With r2SCAN+rVV10, we obtain for anti-Th3P4-type La$_{4}$Sb$_{3}$ a lanthanum electric field gradient (V$_{zz}$) of -5.43 ×10²¹ V/m², an asymmetry parameter of the electric field gradient at La of 0.00, a magnitude of the La quadrupole coupling constant of 27.1 MHz, a maximum lanthanum nuclear quadrupole resonance (NQR) frequency of 5.80 MHz, an antimony electric field gradient (V$_{zz}$) of 6.67 ×10²¹ V/m² and an asymmetry parameter of the electric field gradient at Sb of 0.00. Calculations on CaFe$_{3}$N$_{3}$ in P2$_{1}$/m with DFT (r2SCAN) yield a maximum integrated spin magnetization within an atomic sphere of 2.86 μB. Calculations on CrNiIr$_{2}$ in Pmmm with DFT (r2SCAN) yield a total magnetic moment per atom of 0.22 μB per atom. Calculations on Ba$_{2}$Cu(PO$_{4}$)$_{2}$ in C2/m with DFT (r2SCAN) yield an average partial charge on barium by Bader partitioning of 1.68 e, an average partial charge on copper by Bader partitioning of 1.24 e, an average partial charge on phosphorus by Bader partitioning of 3.85 e and an average partial charge on oxygen by Bader partitioning of -1.54 e. Calculations on Y$_{6}$Sb$_{3}$AsSe$_{2}$ in C2/m with r2SCAN+rVV10 yield a band center ε_4s − E$_{F}$ of occupied As states of -11.47 eV, a number of electrons in occupied 4p states per As atom of 4.0, a band center ε_4p − E$_{F}$ of occupied As states of -3.34 eV, a number of electrons in occupied 4p states per Se atom of 4.7 and a band center ε_4p − E$_{F}$ of occupied Se states of -4.90 eV. With hybrid DFT (HSE06), we obtain for Tl$_{3}$SnV$_{2}$F$_{9}$ in P$\bar{3}$m1 a theoretical electronic band gap of 2.04 eV. Calculations on Cs$_{2}$PuBr$_{4}$Cl$_{2}$ in C2/m with r2SCAN+rVV10 yield a conduction-band effective mass along a of 18 m₀. With DFT (r2SCAN), we obtain for MnFe$_{6}$Ge in P$\bar{6}$m2 an unscreened free-carrier plasma energy ħω_p of 3.36 eV, a smallest principal Drude plasma energy ħω_p of 2.83 eV, a lowest plasmon energy ħω_pl of 16.02 eV, a solar absorptance α$_{s}$ (opaque) of 40 %, a daylight transmission at 10 nm thickness of 15 % and a width of the photon-energy range with hyperbolic dispersion of 0.00 eV. Calculations on KCu3O(SO4)2Cl in Pnma with hybrid DFT (HSE06) yield a theoretical E$_{g}$ (direct) of 3.64 eV. With DFT (r2SCAN), we obtain for Ti2RhN in R-3m a R at λ = 450 nm of 53 %, a R at λ = 550 nm of 55 %, a R at λ = 633 nm of 57 % and a R at λ = 650 nm of 58 %. Calculations on Zr$_{2}$Si$_{2}$TeS in P4mm with DFT (r2SCAN) yield a CIELAB lightness of 70, an a* of 0.00, a b* coordinate in CIELAB colour space of -1 and a C*$_{ab}$ of 1. With DFT (r2SCAN), we obtain for Pd$_{8}$PtTe$_{2}$ in C2/m a N(E$_{F}$) of 0.59 per eV per atom. Calculations on TaNb$_{2}$Al$_{2}$ in P4/mbm with DFT (r2SCAN) yield a B$_{0}$ of 173 GPa. Calculations on RbLiF$_{3}$ in P2$_{1}$/c with DFT (r2SCAN) yield an avg. Bader vol. (Rb) of 24.3 Å3, an avg. Bader vol. (Li) of 3.0 Å3 and an avg. Bader vol. (F) of 15.0 Å3. Calculations on BaHgGa$_{2}$Cl$_{8}$ in R$\bar{3}$ with r2SCAN+rVV10 yield a number of electrons in occupied 4p states per Ga atom of 1.5, a number of electrons in occupied 3p states per Cl atom of 5.5 and an occupied Cl 3p band centre relative to the VBM of -3.49 eV. Calculations on MgNi$_{5}$B$_{2}$ in Immm with DFT (r2SCAN) yield an ε$_{2}$^inter(3 eV) of 12 and an ε$_{2}$^inter(5 eV) of 6.7. Calculations on BaCaGaGe in Amm2 with DFT (r2SCAN) yield a product of resistivity and electron mean free path along the least favourable axis of 292 ×10⁻¹⁶ Ω m². Calculations on NpP$_{2}$ClO$_{8}$ in C2/m with r2SCAN shifted to the HSE06 gap yield a refractive index at 589 nm at 23° to the c axis of 2.00, a 589 nm refractive index along an indicatrix axis inclined at 16° to b of 2.16 and a principal refractive index at 589 nm (42° from a) of 2.66. Calculations on C$_{17}$H$_{13}$NO in P$\bar{1}$ with r2SCAN+rVV10 yield an effective mass of electrons at an angle of 10° to the crystallographic b axis of 2.1 m₀, an effective mass m$_{n}$* for electrons 10° away from the a axis of 4.6 m₀ and an electron effective mass at 5° from the normal to the ab plane of 18 m₀. With r2SCAN+rVV10, we obtain for Sr$_{2}$CaZnN in P4/mmm a Re(ε) at 633 nm of 3.6 and an imaginary part of the relative permittivity at 633 nm of 3.5. With DFT (r2SCAN), we obtain for Cu6SnSi in Pmm2 a number of electrons in occupied 3d states per Cu atom of 9.8, a band center ε_3d − E$_{F}$ of occupied Cu states of -3.49 eV, a number of electrons in occupied 5s states per Sn atom of 1.5, a band center ε_5s − E$_{F}$ of occupied Sn states of -8.33 eV, a number of electrons in occupied 5p states per Sn atom of 3.4 and a band center ε_5p − E$_{F}$ of occupied Sn states of -4.16 eV. With DFT (r2SCAN), we obtain for CaPtIn$_{5}$ in P4/mmm a G of 27.0 GPa, a Young's modulus of 70.7 GPa, a Poisson ratio of 0.31, a density of 8.08 g/cm3, a bulk modulus (K) of 62.0 GPa and a universal anisotropy factor A$_{U}$ of 0.31. With DFT (r2SCAN), we obtain for Mn$_{2}$SiB$_{2}$ in Cmmm a shortest B–B bond length of 1.75 Å, a nearest-neighbour Si–B distance of 2.11 Å and a nearest-neighbour Mn–B distance of 2.21 Å. Calculations on MnNiPtIn in F$\bar{4}$3m with r2SCAN + spin-orbit coupling yield a spin part of the magnetisation of 0.89 T. Calculations on ScAu$_{3}$Al$_{7}$ in R$\bar{3}$c with DFT (r2SCAN) yield a CIELAB lightness of 80, an a* of 0.00, a b* coordinate in CIELAB colour space of -2 and a C*$_{ab}$ of 2. With DFT (r2SCAN), we obtain for Zr$_{2}$CoRhAs$_{2}$ in Pm a hole effective mass along [010] of 0.55 m₀, a valence-band hole effective mass at an angle of 4° to a of 0.69 m₀ and a hole effective mass at 4° from the normal to the ab plane of 4.3 m₀. With DFT (r2SCAN), we obtain for Ba$_{4}$AgCuO$_{6}$ in Cmcm an electron DOS effective mass of 6.3 m₀, an effective density of states for electrons at T = 300 K of 3.9e+20 cm^-3, an energy difference between the first and second conduction bands of 0.00 eV, an effective hole mass of 1.6 m₀, a hole DOS mass m$_{dh}$ of 2.3 m₀ and an effective valence band density of states (300 K) of 8.7e+19 cm^-3. Calculations on Zr5AlSn2 in I4/mcm with DFT (r2SCAN) yield a total magnetic moment per atom of 0.06 μB per atom. With DFT (r2SCAN), we obtain for Na$_{3}$AuS$_{2}$ in R$\bar{3}$c a B$_{0}$ of 31 GPa. With DFT (r2SCAN), we obtain for Zr$_{2}$CuAs in P2$_{1}$/m a G of 81.5 GPa, a Young's modulus of 205 GPa, a Poisson ratio of 0.26, a density of 7.39 g/cm3, a bulk modulus (K) of 142 GPa and a universal anisotropy factor A$_{U}$ of 0.40. With DFT (r2SCAN), we obtain for La2Pd4AgGa3 in P-4m2 a product of resistivity and electron mean free path along the least favourable axis of 24.9 ×10⁻¹⁶ Ω m². With r2SCAN+rVV10, we obtain for La$_{2}$YSb$_{3}$ in Immm a number of electrons in occupied 5d states per La atom of 2.0, a number of electrons in occupied 4f states per La atom of 0.2, a band center ε_4f − E$_{F}$ of occupied La states of -1.26 eV, a number of electrons in occupied 4d states per Y atom of 1.9, a number of electrons in occupied 5s states per Sb atom of 1.5 and a band center ε_5s − E$_{F}$ of occupied Sb states of -8.64 eV.